Computed values

1. NaAlSe2 in I-42d, Br substituting for Se, 1 in 16: M11 (remark: doubtful) calculated largest spacing between adjacent energy levels near the Fermi level 4.137 eV
2. Cs2CaCd2S4 in C2/m: HSE06 calculated largest spacing between adjacent energy levels near the Fermi level 2.994 eV, calculated HOMO-LUMO energy gap ΔEHL 2.994 eV
3. ordered Hg0.25Zn0.75Se in P3m1, substitutional gallium on the mercury site (GaHg), sublattice concentration 1/4: HSE06 calculated largest spacing between adjacent energy levels near the Fermi level 1.310 eV, calculated HOMO-LUMO energy gap ΔEHL 0.000 eV
4. chalcopyrite copper aluminum telluride: RS-DDH calculated largest spacing between adjacent energy levels near the Fermi level 1.937 eV, calculated HOMO-LUMO energy gap ΔEHL 1.937 eV; vs expt.: band gap 2.06 eV (chalcopyrite, 300 K)
5. SrSiO3 (strontium metasilicate) in Pm-3m: AM05 calculated largest spacing between adjacent energy levels near the Fermi level 2.767 eV, calculated HOMO-LUMO energy gap ΔEHL 2.767 eV
6. GaAl3P2Sb2 in Cm, Se substituting for P (next to 2 Al and 2 Ga), 1 in 12: PBEsol+D3 calculated largest spacing between adjacent energy levels near the Fermi level 0.492 eV, calculated HOMO-LUMO energy gap ΔEHL 0.000 eV
7. NaNiAsO4 in R-3, substitutional molybdenum on the arsenic site (MoAs), sublattice concentration 1/6: HSE06 calculated largest spacing between adjacent energy levels near the Fermi level 2.280 eV, calculated HOMO-LUMO energy gap ΔEHL 1.887 eV, net magnetic moment of the simulation cell (spin only) 11 μ_B, maximum local spin moment 1.748 μ_B
8. YTiSi2O7 in C2: HSE06 (remark: doubtful) calculated largest spacing between adjacent energy levels near the Fermi level 3.268 eV
9. Ge5Si2 in R3m: HSE06 calculated largest spacing between adjacent energy levels near the Fermi level 0.972 eV, calculated HOMO-LUMO energy gap ΔEHL 0.972 eV
10. Cu2InGaO4 in Imm2: PBEsol0 calculated largest spacing between adjacent energy levels near the Fermi level 2.727 eV, calculated HOMO-LUMO energy gap ΔEHL 2.727 eV
11. SrV2P4O14 in P-1, substitutional arsenic on the phosphorus site (As_P) (site 1 of 2), sublattice concentration 1/8: PBEsol calculated largest spacing between adjacent energy levels near the Fermi level 2.451 eV, calculated HOMO-LUMO energy gap ΔEHL 0.042 eV
12. Zn6Se5Te in Cm, substitutional arsenic on the selenium site (AsSe) (site 3 of 5), sublattice concentration 1/15: PBEsol calculated largest spacing between adjacent energy levels near the Fermi level 0.922 eV, calculated HOMO-LUMO energy gap ΔEHL 0.000 eV
13. NbTeBr3 in P2/c, neutral copper interstitial (Cu_i), 40 atoms per supercell: r2SCAN calculated largest spacing between adjacent energy levels near the Fermi level 0.542 eV, calculated HOMO-LUMO energy gap ΔEHL 0.113 eV
14. InGaAl2P4 in I-4: TM calculated largest spacing between adjacent energy levels near the Fermi level 1.656 eV, calculated HOMO-LUMO energy gap ΔEHL 1.656 eV
15. BaSiP2O8 in C2/m, substitutional sulfur on the oxygen site (SO) (4-fold site), sublattice concentration 1/24: DD-r2SCANH calculated largest spacing between adjacent energy levels near the Fermi level 8.461 eV, calculated HOMO-LUMO energy gap ΔEHL 8.461 eV
16. Ga4Al3Sb7 in P1: SCAN calculated largest spacing between adjacent energy levels near the Fermi level 0.717 eV, calculated HOMO-LUMO energy gap ΔEHL 0.717 eV